Calculated properties

Sr2GdRuO6 in I4/m by r²SCAN → mean Bader basin volume (Sr) 17.0 Å³, mean Bader basin volume (Gd) 13.7 Å³, mean Bader basin volume (Ru) 9.6 Å³, mean Bader basin volume (O) 13.7 Å³
LaPdAuAl<sub>2</sub> in P4/nmm, tetragonal by r²SCAN → nearest neighbours (Pd–Al) 2.50 Å, nearest neighbours (Au–Al) 2.62 Å, nearest neighbours (La–Al) 3.36 Å
La2ScZrAs4 in P2/m by r²SCAN → mean Bader charge (La) 1.59 e, mean Bader charge (Sc) 1.68 e, mean Bader charge (Zr) 1.78 e, mean Bader charge (As) -1.66 e
C<sub>11</sub>H<sub>9</sub>Cl<sub>2</sub>N<sub>3</sub>O in P-1, triclinic by r²SCAN+rVV10 → electrons per atom (filled shells, N 2p) 3.5, band centre from the valence band top (filled shells, N 2p) -3.73 eV, electrons per atom (filled shells, Cl 3p) 5.0, band centre from the valence band top (filled shells, Cl 3p) -2.92 eV
La2Cu3AgAs4 in P-4m2 by r²SCAN → field gradient Vzz (La) 0.72 ×10²¹ V/m², field gradient's asymmetry (La) 0.08, quadrupole coupling size (La) 3.59 MHz, highest NQR line (La) 0.770 MHz, field gradient Vzz (Ag) -0.32 ×10²¹ V/m², field gradient's asymmetry (Ag) 0.00
CsSbS<sub>6</sub> in P2<sub>1</sub>/c, monoclinic by r²SCAN+rVV10 → mean electron mass 0.50 electron masses
Cd<sub>5</sub>(AsO<sub>4</sub>)<sub>3</sub>Cl in P6<sub>3</sub>/m, hexagonal by r²SCAN → quadrupole coupling size (Cl) 27.7 MHz, highest NQR line (Cl) 13.9 MHz
La<sub>3</sub>Pd<sub>7</sub>Sb<sub>4</sub> in C2/m, monoclinic by r²SCAN → electrons per atom (filled shells, La 5d) 2.1, band centre from the Fermi level (filled shells, La 5d) -2.57 eV, electrons per atom (filled shells, La 4f) 0.2, band centre from the Fermi level (filled shells, La 4f) -1.92 eV, electrons per atom (filled shells, Pd 4d) 9.3, band centre from the Fermi level (filled shells, Pd 4d) -2.91 eV
Cs<sub>2</sub>Li<sub>3</sub>GaSe<sub>4</sub> in Ibam, orthorhombic by r²SCAN+rVV10 → quadrupole coupling size (Ga) 3.36 MHz, highest NQR line (Ga) 1.71 MHz, field gradient Vzz (Se) 21.2 ×10²¹ V/m², field gradient's asymmetry (Se) 0.07
MnGa<sub>2</sub>O<sub>4</sub> in Imma, orthorhombic by r²SCAN+U → mean electron mass 0.28 electron masses
PaPuO<sub>4</sub> in R-3m, rhombohedral by r²SCAN → hole mass (in the ab plane) 5.9 m_e, hole mass (along c) 4.8 m_e
YAuTe<sub>2</sub> in Cm, monoclinic by r²SCAN+rVV10 → energy of formation -1.02 eV per atom
6H-perovskite Ba<sub>3</sub>LaRu<sub>2</sub>O<sub>9</sub> by r²SCAN → density 6.40 g/cm³
C<sub>2</sub>H<sub>4</sub>Li<sub>2</sub>N<sub>2</sub>O<sub>6</sub>S in P2<sub>1</sub>/c, monoclinic by HSE06 → calculated least direct gap 4.91 eV, calculated band gap with spin-orbit coupling 4.91 eV
La<sub>2</sub>CuGa<sub>7</sub> in P4mm, tetragonal by r²SCAN → absorption of a small sphere in water (400 to 700 nm) 11 μm²/μm³, absorption of a small sphere in water (700 to 1350 nm) 4.0 μm²/μm³
LaCu<sub>2</sub> in I4<sub>1</sub>/amd, tetragonal by r²SCAN → field gradient Vzz (La) -3.16 ×10²¹ V/m², field gradient's asymmetry (La) 0.00, quadrupole coupling size (La) 15.7 MHz, highest NQR line (La) 3.37 MHz, field gradient Vzz (Cu) 5.36 ×10²¹ V/m², field gradient's asymmetry (Cu) 0.83
Ba3In2TeO9 in P-3m1 by r²SCAN → volume 14.5 Å³ per atom
Ba<sub>3</sub>Zn<sub>2</sub>In<sub>2</sub>Ge<sub>4</sub> in P-3m1, trigonal by r²SCAN → field gradient Vzz (Zn) 10.3 ×10²¹ V/m², field gradient's asymmetry (Zn) 0.00, quadrupole coupling size (Zn) 30.4 MHz, highest NQR line (Zn) 9.11 MHz, field gradient Vzz (In) 4.95 ×10²¹ V/m², field gradient's asymmetry (In) 0.00
Sr<sub>3</sub>ZnPdO<sub>6</sub> in R-3c, rhombohedral by r²SCAN → bulk over shear modulus 2.00, longitudinal sound speed 5.81 km/s, transverse sound speed 3.19 km/s, mean sound speed 3.55 km/s, Debye temperature 445 K, minimum lattice thermal conductivity 1.2 W/(m K)
TiNbAl<sub>2</sub> in P4/mmm, tetragonal by r²SCAN → mean Bader charge (Ti) 1.01 e, mean Bader charge (Nb) -0.31 e, mean Bader charge (Al) -0.35 e
ScFe<sub>2</sub>Ga<sub>2</sub>C in P4/mmm, tetragonal by r²SCAN → interband ε2 (3 eV) 12, interband ε2 (5 eV) 10
CsPbYBr<sub>6</sub> in P312, trigonal by r²SCAN+rVV10 → energy above hull 47 meV/atom, cohesive energy 3.65 eV/atom, density 4.05 g/cm³, formation energy with spin-orbit coupling -1.717 eV/atom
In2Se5 in C2/m by r²SCAN+rVV10 → field gradient Vzz (In) -10.9 ×10²¹ V/m², field gradient's asymmetry (In) 0.42, quadrupole coupling size (In) 203 MHz, highest NQR line (In) 33.3 MHz
PuBr<sub>4</sub> in C2/m, monoclinic by r²SCAN+rVV10 → mean electron mass 22.00 electron masses